DFT results

When perovskite CaTiO3 with 1 Ga and 1 Ta both substituting for Ti per 8 formula units (most stable configuration found, fully relaxed cell, P1 symmetry) is calculated with r²SCAN+rVV10 (remark: not checked against measurements), the mean bond length of Ga is 1.984 Å, the shortest bond of Ga is 1.973 Å, the effective coordination number of Ga is 6, the largest displacement of Ga from its ideal site is 0.01 Å and the largest displacement of O from its ideal site is 0.50 Å.